First-principles data

formula	case	theory	remark	result
InGaZnO4 in a low-density amorphous state at 4.75 g/cm³	O atom (bonded to 1 In, 1 Ga and 1 Zn; 3.42 Å from the defect) at an O vacancy holding one H (charge +1; as H on metal; the missing O was bonded to 2 In, 1 Ga and 1 Zn; nearest metals Ga at 2.0 Å, In at 2.0 Å, In at 2.5 Å, Zn at 2.8 Å and Zn at 3.5 Å)	LAK on r²SCAN geometries	such values missed their lab check; a learned potential made the glass	¹⁷O C_Q 5.11 MHz
IrH(PF3)3* → Ir(PF3)3* + H* on Ir(111)	-	RPBE//rev-vdW-DF2	the top lies below the separated reactants or products	forward activation barrier from the adsorbed reactant -0.09 eV